CoSF [P2/m] / r2SCAN / Neel temperature 81 K / T_MF 116 K / Θ_CW -24 K / spin wave (SW) bandwidth W_SW 73 meV / maximum magnon velocity v_max 11 km/s / smallest spin wave velocity 3.1 km/s
V₂MnCoIr₂Ga₂ [P4̄m2] / r2SCAN / Mn NQCC (absolute value) 3.01 MHz / highest pure quadrupole resonance frequency of manganese 0.902 MHz / Co-site V_zz 0.18 ×10²¹ V/m² / (V_xx − V_yy)/V_zz at the Co site 0.00 / Co NQCC (absolute value) 1.81 MHz / highest pure quadrupole resonance frequency of cobalt 0.388 MHz
L12-ordered Pt₃Cu / r2SCAN / lightness (L*) 89 / CIELAB a* -2 / b* value 5 / chroma (C*_ab) 5
GdInO3 [P63cm] / r2SCAN / ab-plane hole mass 6.4 m_0 / effective mass of holes in the c direction 1.5 m_0
Ti₈FeCu₃ [P4/mmm] / r2SCAN / formation enthalpy -0.11 eV per atom
Zr₂Ni₃Ge [P6₃/mmc] / r2SCAN / ε_2^inter(3 eV) 16 / ε_2^inter(5 eV) 9.1
RbPbNpCl₆ [P3̄1c] / r2SCAN+U / μ_0M 0.14 T
CsTmS2 [R-3m] / r2SCAN+rVV10 / S NQCC (absolute value) 0.618 MHz / highest pure quadrupole resonance frequency of sulfur 0.309 MHz
CeScO₃ [Pnma] / r2SCAN+U / C44 87.3 GPa / C55 85.2 GPa / C66 99.5 GPa
V₂WSi₂ [P4/mbm] / r2SCAN / avg. Bader charge (V) 0.93 e / avg. Bader charge (W) -0.10 e / avg. Bader charge (Si) -0.88 e
Co₃Ti(PO₄)₄ [Pm] / r2SCAN+U / magnetic moment 0.00 Bohr magnetons per atom
La₂Mg₁₅Al₂ [R3̄m] / r2SCAN / ρλ product along the least favorable axis 34.7 ×10⁻¹⁶ Ω m²